| compound | case | functional | remark | ²⁹Si Fermi contact term [MHz] | b(²⁹Si) (A∥ = a + 2b) [MHz] |
|---|---|---|---|---|---|
| Si | interstitial gold atom (Au_i), charge 0, spin 1/2, about Td symmetry, nucleus: Si with 4 Si at 2.36 Å, 7.08 Å from the atom with the most spin, mean of 4 alike | r2SCAN on HSE06 geometries | this charge is never the stable one; probably depends on the cell's size; rough, as it's sensitive to the k-mesh; the isotropic part lacks core polarization | -4.44 | -0.03 |